DFT results

## rhombohedral bismuth selenide, two-dimensional structure, 1 layer
r2SCAN+D4 results
ionization potential: 6.19 eV